DFT results

Compound  Symmetry  Case  Theory  Remark  Result
GaMgCa6  C2/m  -  DFT (r2SCAN)  -  DOS near EF (about ±0.4 eV) 0.786 states/eV per atom
NiCo6Ir  P-6m2  neutral vacancy on the cobalt sublattice (V_Co) (site 2 of 2), 24-atom cell  hybrid DFT (HSE06)  doubtful: the run may have ended in a false, metastable or unconverged electronic or spin state  DOS near EF (about ±0.4 eV) 0.294 states/eV per atom; spin polarisation near the Fermi level -26.69 %; net μ_spin per cell 38.84 Bohr magnetons; largest on-site spin moment 2.171 Bohr magnetons
Ni3B  Cmcm  zinc substituting for nickel (Zn_Ni) (14-fold site), 1 in 18  DFT (r2SCAN)  -  DOS near EF (about ±0.4 eV) 0.729 states/eV per atom
La2Rh3Ge  R-3m  In substituting for Ge, 1 in 4  DFT (PBEsol)  -  DOS near EF (about ±0.4 eV) 0.527 states/eV per atom